First-principles data

PbSi7C2 (Imm2) / PET-OMat-S (machine-learned potential) / lowest zone-center optical phonon frequency (negative if imaginary) 37.34 cm-1
ordered Ta0.4Nb0.6 (I4/mmm) / HSEsol / lowest zone-center optical phonon frequency (negative if imaginary) 54.88 cm-1
Ti2PbN (R-3m) / DFT (PBEsol) / lowest zone-center optical phonon frequency (negative if imaginary) 80.65 cm-1
ordered Sr0.5Ca0.5Pb2O5 (P1) / MACE-MPA-0 (machine-learned potential) / lowest zone-center optical phonon frequency (negative if imaginary) 51.05 cm-1
LaCoGe (I4_1md) / SevenNet-l3i5 (machine-learned potential) / lowest zone-center optical phonon frequency (negative if imaginary) 35.70 cm-1
BNH2 (P4_32_12), under an applied pressure of 1.5 GPa / HSE06+D3(BJ) / lowest zone-center optical phonon frequency (negative if imaginary) 59.50 cm-1
VIr7 (P-6m2) / SevenNet-l3i5 (machine-learned potential) / lowest zone-center optical phonon frequency (negative if imaginary) 76.88 cm-1
CsMg2Cd2As3 (P-4m2) / PET-MAD-S 1.6+D3(BJ) (machine-learned potential) / lowest zone-center optical phonon frequency (negative if imaginary) 48.51 cm-1
Pb2ZnSeTe2 (I4/mmm) / DFT (PBEsol) / lowest zone-center optical phonon frequency (negative if imaginary) -118.1 cm-1
Mn3GeTe4 (I-42m) / PET-OMat-S (machine-learned potential) (remark: not the ground state) / lowest zone-center optical phonon frequency (negative if imaginary) 50.99 cm-1
Pu2O2S (P-3m1), +1.6% uniaxial strain along [0001] / MACE-MPA-0 (machine-learned potential) / lowest zone-center optical phonon frequency (negative if imaginary) 70.65 cm-1
Fe5PtZnNi3 (P4mm) / PET-OMat-S (machine-learned potential) / lowest zone-center optical phonon frequency (negative if imaginary) 55.11 cm-1
CS2 (P4_2/mnm), under an applied pressure of 2 GPa / vdW-DF3-opt1 / lowest zone-center optical phonon frequency (negative if imaginary) 80.15 cm-1
ordered Hg0.5Cd0.5S0.5Se0.5 (P3m1) / Stillinger-Weber (force field) / lowest zone-center optical phonon frequency (negative if imaginary) 41.80 cm-1
GaBN2 (R3m) / DFT (PBEsol) / lowest zone-center optical phonon frequency (negative if imaginary) 260.2 cm-1
In4Al2SbAs5 (P3m1) / PET-OMat-S+D3(BJ) (machine-learned potential) / lowest zone-center optical phonon frequency (negative if imaginary) 24.10 cm-1
Pd6Ga (R-3) / DFT (PBEsol) / lowest zone-center optical phonon frequency (negative if imaginary) 12.66 cm-1
Fe4IrGa5 (P4/mmm) / SevenNet-l3i5 (machine-learned potential) / lowest zone-center optical phonon frequency (negative if imaginary) 53.13 cm-1
Ga6P2AsSb3 (P3m1) / DFT (PBEsol) / lowest zone-center optical phonon frequency (negative if imaginary) 30.52 cm-1
W3Ni4 (I4/mmm) / PET-OMat-S (machine-learned potential) / lowest zone-center optical phonon frequency (negative if imaginary) 48.58 cm-1
PdNiSi (P4/nmm) / hybrid DFT (HSE06) / lowest zone-center optical phonon frequency (negative if imaginary) 127.1 cm-1
C10H24Cu2N4O8 (P-1) / rVV10 (remark: not the ground state) / lowest zone-center optical phonon frequency (negative if imaginary) 57.24 cm-1
NbNi3Si2 (C2/m) / PET-OMat-S (machine-learned potential) / lowest zone-center optical phonon frequency (negative if imaginary) 66.09 cm-1
Rh8Ge (I4/mmm) / PET-MAD-S 1.6 (machine-learned potential) / lowest zone-center optical phonon frequency (negative if imaginary) 105.2 cm-1